DFT results

- adsorption system of HCHO on hydroxylated TiO2(001) (anatase), 4.7 terminal OH nm^-2, coverage 0.78 per nm², reacted: CH3O2 (with OH from the surface, on Ti): rev-vdW-DF2//r2SCAN+rVV10 (remark: not checked against measurements; the real surface's reconstruction is left out; other products may be lower) reactive adsorption energy from the gas (negative if exothermic) -0.98 eV
- HI adsorbed on Si(100)-(2×1) with one OH and one H per dimer, all OH on the same side of the row, coverage 0.85 per nm², reacted: split into I (on Si) and H (on Si), 1 I-H bond opened: RPBE-D3//r2SCAN+rVV10 (remark: not checked against measurements; other products may be lower) reactive adsorption energy from the gas (negative if exothermic) -0.43 eV
- adsorbed SiHCl3 on amorphous Al2O3 at an OH coverage of 7.2 groups per nm², coverage 0.90 per nm², reacted: split into SiOH2Cl2 (with OH from the surface, unbound) and Cl (on Al), 1 Si-Cl bond opened: rev-vdW-DF2//r2SCAN+rVV10 (remark: not checked against measurements; one small patch, and a learned potential made the glass; the surface is metastable, as it has a lower form; other products may be lower) reactive adsorption energy from the gas (negative if exothermic) -1.19 eV
- WCl6 adsorbed on the bare (0001) facet of Ru, coverage 0.99 per nm², reacted: split into WCl4 (on Ru) and 2 × Cl (on Ru), 2 W-Cl bonds opened: rev-vdW-DF2 (remark: the same calculation in r2SCAN+rVV10 missed its lab check; other products may be lower) reactive adsorption energy from the gas (negative if exothermic) -6.52 eV
- SiBr4 on Ir(111) precovered with 0.25 ML O in fcc sites, (2×2) cell, coverage 0.98 per nm², reacted: split into SiBr2 (on Ir and O) and 2 × Br (on Ir), 2 Br-Si bonds opened: r2SCAN+rVV10 (remark: not checked against measurements; other products may be lower) reactive adsorption energy from the gas (negative if exothermic) -3.26 eV
- tricarbonyl(2,3-dimethylbutadiene)ruthenium adsorbed on bare W(110), coverage 0.88 per nm², reacted: split into RuC8H10O2 (on W) and CO (on W), 1 Ru-C bond opened: rev-vdW-DF2 (remark: the same calculation in r2SCAN+rVV10 missed its lab check; other products may be lower) reactive adsorption energy from the gas (negative if exothermic) -5.36 eV
- Si(nPr)Cl3 adsorbed on dried amorphous SiO2, with strained, exposed Si and 1.4 free OH per nm², coverage 0.69 per nm², reacted: split into SiC3H7Cl2 (on O) and Cl (on Si), 1 Si-Cl bond opened: RPBE-D3//r2SCAN+rVV10 (remark: the same calculation in r2SCAN+rVV10 missed its lab check; one small patch, and a learned potential made the glass; the surface is metastable, as it has a lower form; other products may be lower) reactive adsorption energy from the gas (negative if exothermic) -2.96 eV
- SiHCl3 on hydroxylated wz-ZnO(10-10) (3.0 terminal OH, 3.0 bridging OH, 3.0 H2O per nm²), coverage 0.75 per nm², reacted: split into SiOH2Cl2 (with OH from the surface, unbound) and Cl (on Zn), 1 Si-Cl bond opened: HSE06-D3//r2SCAN+rVV10 (remark: not checked against measurements; other products may be lower) reactive adsorption energy from the gas (negative if exothermic) -1.73 eV
- MgCp2 adsorbed on bare θ-TaN(0001), ending in Ta, coverage 1.12 per nm², reacted: split into MgC10H8 (on Ta) and 2 × H (on Ta), 5 Mg-C and 2 C-H bonds opened: vdW-DF2 (remark: the same calculation in r2SCAN+rVV10 missed its lab check; the surface is metastable, as it has a lower form; other products may be lower) reactive adsorption energy from the gas (negative if exothermic) -4.08 eV
- NF3 adsorbed on bare monoclinic HfO2(-111), coverage 0.76 per nm², reacted: split into NO (with O from the surface, unbound) and 3 × F (on Hf), 3 F-N bonds opened: RPBE-D3//r2SCAN+rVV10 (remark: not checked against measurements; other products may be lower) reactive adsorption energy from the gas (negative if exothermic) -5.64 eV
- AlEt3 adsorbed on bare β-Ga2O3(010), coverage 0.73 per nm², reacted: split into AlC4H10 (on Ga and O) and C2H5 (on Ga), 1 Al-C bond opened: rev-vdW-DF2//r2SCAN+rVV10 (remark: not checked against measurements; counts from the monomer, though the vapour can be largely dimers; the surface is metastable, as it has a lower form; other products may be lower) reactive adsorption energy from the gas (negative if exothermic) -4.70 eV
- POCl3 adsorbed on the bare (111) facet of Cu, coverage 1.14 per nm², reacted: split into POCl2 (on Cu) and Cl (on Cu), 1 P-Cl bond opened: r2SCAN+rVV10 (remark: this method missed its lab check; other products may be lower) reactive adsorption energy from the gas (negative if exothermic) -2.56 eV
- F2 adsorbed on amorphous InGaZnO4 with 6.9 OH per nm², coverage 0.86 per nm², reacted: split into F (on Ga and Zn) and F (on Ga), 1 F-F bond opened: r2SCAN+rVV10 (remark: not checked against measurements; one small patch, and a learned potential made the glass; the surface is metastable, as it has a lower form) reactive adsorption energy from the gas (negative if exothermic) -3.84 eV
- Zr(NEtMe)4 adsorbed on TiN(111), with a full layer of O in the places of the next N, and H on one O in three, coverage 0.62 per nm², reacted: ZrC12H35N4 (with H3 from the surface, on O): r2SCAN+rVV10 (remark: not checked against measurements; an idealized termination; other products may be lower) reactive adsorption energy from the gas (negative if exothermic) -3.36 eV
- MeSO3H adsorbed on β-Si3N4(0001) with 6.0 NH2 and 6.0 NH per nm², coverage 0.67 per nm², reacted: split into CH3SO3 (unbound) and H (on N), 1 O-H bond opened: r2SCAN+rVV10 (remark: not checked against measurements; other products may be lower) reactive adsorption energy from the gas (negative if exothermic) -1.60 eV
- SiH2I2 on an initially clean (110) surface of InP, coverage 0.68 per nm², reacted: split into SiH2I (on In and P) and I (on In), 1 I-Si bond opened: r2SCAN+rVV10 (remark: this method missed its lab check; other products may be lower) reactive adsorption energy from the gas (negative if exothermic) -2.03 eV